crystal	symmetry	method	remark	result	observed
TiCr2AlN4	P3m1, #156	DFT (r2SCAN)	-	largest atomic moment 2.63 μB; magnetisation 0.01 T; size of the spin polarisation at Fermi level 24 %; lead of parallel spins over the best other order -224 meV per magnetic atom	-
V2Ir3O10	P42/mnm, #136	DFT (r2SCAN)	the magnetic order is undecided	largest atomic moment 0.74 μB; magnetisation 0.00 T; size of the spin polarisation at Fermi level 0.00 %; lead of parallel spins over the best other order 0.0 meV per magnetic atom	-
Mn2Mg3N4	Pmmn, #59	hybrid DFT (HSE06)	the magnetic order is undecided	largest atomic moment 3.03 μB; magnetisation 0.00 T; lead of parallel spins over the best other order -35 meV per magnetic atom	-
CuAs2O6	C2/m, #12	r²SCAN+U	-	largest atomic moment 0.78 μB; magnetisation 0.00 T; lead of parallel spins over the best other order -9 meV per magnetic atom	-
CrS	P63/mmc, #194	DFT (r2SCAN)	-	largest atomic moment 3.40 μB; magnetisation 0.00 T; size of the spin polarisation at Fermi level 0.00 %; lead of parallel spins over the best other order -97 meV per magnetic atom	CrS (monoclinic, C2/c): ordered moment 3.4 μB (for Cr, neutron diffraction)
AlNiO2	C222, #21	r²SCAN+U	-	largest atomic moment 1.05 μB; magnetisation 0.00 T; lead of parallel spins over the best other order -6 meV per magnetic atom	-
GaNi2O4	Fd-3m, #227	r²SCAN+U	-	largest atomic moment 1.48 μB; magnetisation 0.50 T; size of the spin polarisation at Fermi level 100 %; lead of parallel spins over the best other order 16.4 meV per magnetic atom	-
IrScBiO6	R3, #146	hybrid DFT (HSE06)	-	largest atomic moment 1.14 μB; magnetisation 0.00 T; lead of parallel spins over the best other order -53 meV per magnetic atom	-
Y7Co5Ni12	P-3m1	DFT (PBEsol)	the magnetic order is undecided	largest atomic moment 1.37 μB; magnetisation 0.00 T; size of the spin polarisation at Fermi level 0.00 %; lead of parallel spins over the best other order -1 meV per magnetic atom	-
AgPdFe2	Pmma, #51	DFT (r2SCAN)	the magnetic order is undecided	largest atomic moment 3.16 μB; magnetisation 1.19 T; size of the spin polarisation at Fermi level 43 %; lead of parallel spins over the best other order 0.0 meV per magnetic atom	-
MoCoSrN3	P21/c, #14	r²SCAN+rVV10	-	largest atomic moment 1.54 μB; magnetisation 0.00 T	-
Sn5Co4	Cmcm, #63	DFT (r2SCAN)	the magnetic order is undecided	largest atomic moment 1.43 μB; magnetisation 0.00 T; size of the spin polarisation at Fermi level 0.00 %; lead of parallel spins over the best other order -19 meV per magnetic atom	-